Computed values

Calculations on LiBa2GaO4 in P2_1/m, no. 11 with r²SCAN yield a nearest-neighbour bond length d(Li–O) of 1.84 Å, a nearest-neighbour bond length d(Ga–O) of 1.85 Å and a nearest-neighbour bond length d(Ba–O) of 2.70 Å.
Calculations on CsRb2InP2 in Ibam, no. 72 with r²SCAN+rVV10 yield a nearest-neighbour bond length d(In–P) of 2.65 Å, a nearest-neighbour bond length d(Rb–P) of 3.36 Å and a NN Cs–Cs separation of 3.50 Å.
Calculations on Ag5Zn in R32 with r²SCAN yield a NN Ag–Ag separation of 2.85 Å and a nearest-neighbour bond length d(Ag–Zn) of 2.87 Å.
Calculations on Y3IrAu2Zn3 in P-62m with r²SCAN yield a nearest-neighbour bond length d(Ir–Zn) of 2.63 Å, a nearest-neighbour bond length d(Au–Zn) of 2.83 Å and a nearest-neighbour bond length d(Y–Ir) of 2.86 Å.
With r²SCAN+rVV10, we obtain for Ba2NiCuSb2 in P-6m2 a nearest-neighbour bond length d(Cu–Sb) of 2.58 Å, a nearest-neighbour bond length d(Ni–Sb) of 2.58 Å and a nearest-neighbour bond length d(Ba–Ni) of 3.53 Å.
With r²SCAN, we obtain for Pd4Cu5Sb in P-1, no. 2 a nearest-neighbour bond length d(Pd–Cu) of 2.59 Å, a NN Cu–Cu separation of 2.60 Å and a nearest-neighbour bond length d(Pd–Sb) of 2.63 Å.
With r²SCAN, we obtain for Pd3Pb2S2 in R-3m a nearest-neighbour bond length d(Pd–S) of 2.35 Å and a nearest-neighbour bond length d(Pd–Pb) of 2.89 Å.
With r²SCAN+rVV10, we obtain for K2CaMgP2 in Ibam, no. 72 a nearest-neighbour bond length d(Mg–P) of 2.66 Å, a nearest-neighbour bond length d(Ca–P) of 2.83 Å and a nearest-neighbour bond length d(K–P) of 3.29 Å.
With r²SCAN, we obtain for ScHfNiSi2 in C2/m, no. 12 a nearest-neighbour bond length d(Ni–Si) of 2.26 Å, a nearest-neighbour bond length d(Sc–Si) of 2.69 Å and a nearest-neighbour bond length d(Hf–Si) of 2.75 Å.
Calculations on La4BiTe3 in I4/mmm, no. 139 with r²SCAN+rVV10 yield a nearest-neighbour bond length d(La–Bi) of 3.25 Å and a nearest-neighbour bond length d(La–Te) of 3.25 Å.
With r²SCAN, we obtain for HfTaB4 in P6/mmm a NN B–B separation of 1.80 Å, a nearest-neighbour bond length d(Ta–B) of 2.44 Å and a nearest-neighbour bond length d(Hf–B) of 2.50 Å.
Calculations on K2TlPaTe4 in P2/m with r²SCAN+rVV10 yield a nearest-neighbour bond length d(Pa–Te) of 2.93 Å, a nearest-neighbour bond length d(Tl–Te) of 3.33 Å and a nearest-neighbour bond length d(K–Te) of 3.39 Å.
Calculations on C14H14O2Se2 in P-1 with r²SCAN+rVV10 yield a nearest-neighbour bond length d(H–O) of 0.98 Å, a nearest-neighbour bond length d(C–H) of 1.08 Å, a NN C–C separation of 1.39 Å and a nearest-neighbour bond length d(C–Se) of 1.92 Å.
With r²SCAN, we obtain for YbHgF4 in P4/mmm a nearest-neighbour bond length d(Yb–F) of 2.30 Å and a nearest-neighbour bond length d(Hg–F) of 2.58 Å.
With r²SCAN, we obtain for SrCu(OH)4·H2O in P2/c a nearest-neighbour bond length d(O–H) of 0.96 Å, a nearest-neighbour bond length d(Cu–O) of 1.92 Å and a nearest-neighbour bond length d(Sr–O) of 2.55 Å.
With r²SCAN, we obtain for Fe2RhSn in F-43m, no. 216 a NN Fe–Fe separation of 2.65 Å, a nearest-neighbour bond length d(Fe–Rh) of 2.65 Å and a nearest-neighbour bond length d(Fe–Sn) of 2.65 Å.
With r²SCAN+U, we obtain for Cr4OF11 in P2 a nearest-neighbour bond length d(Cr–O) of 1.80 Å and a nearest-neighbour bond length d(Cr–F) of 1.90 Å.
Calculations on Ba2Sr3Zn4 in P2_1/c, no. 14 with r²SCAN yield a NN Zn–Zn separation of 2.47 Å, a nearest-neighbour bond length d(Sr–Zn) of 3.25 Å and a nearest-neighbour bond length d(Ba–Zn) of 3.41 Å.
With r²SCAN, we obtain for Hf10VSnSb4 in I422, no. 97 a NN Hf–Hf separation of 2.80 Å, a nearest-neighbour bond length d(V–Sn) of 2.80 Å, a nearest-neighbour bond length d(Hf–V) of 2.86 Å and a nearest-neighbour bond length d(Hf–Sb) of 2.91 Å.
Calculations on Ag2HgCl2F2 in C2/m, no. 12 with r²SCAN yield a nearest-neighbour bond length d(Hg–F) of 2.20 Å, a nearest-neighbour bond length d(Ag–F) of 2.37 Å and a nearest-neighbour bond length d(Ag–Cl) of 2.72 Å.
With r²SCAN+U+rVV10, we obtain for TlCoCl4 in P-1, no. 2 a nearest-neighbour bond length d(Co–Cl) of 2.18 Å and a nearest-neighbour bond length d(Tl–Cl) of 3.16 Å.
With r²SCAN+rVV10, we obtain for RaFe2Se3 in Pm, no. 6 a nearest-neighbour bond length d(Fe–Se) of 2.39 Å and a nearest-neighbour bond length d(Ra–Se) of 3.44 Å.
With r²SCAN, we obtain for NiIr4Ga5 in P4/mmm, no. 123 a nearest-neighbour bond length d(Ni–Ga) of 2.51 Å and a nearest-neighbour bond length d(Ir–Ga) of 2.60 Å.
Calculations on CsScGeTe3 in P2_1/m, no. 11 with r²SCAN+rVV10 yield a nearest-neighbour bond length d(Ge–Te) of 2.66 Å, a nearest-neighbour bond length d(Sc–Te) of 2.89 Å and a nearest-neighbour bond length d(Cs–Te) of 3.78 Å.